Simulation summary

- ZrCr2Ba3O9 (space group #5): r²SCAN+U average volume per atom 12.9 Å³/atom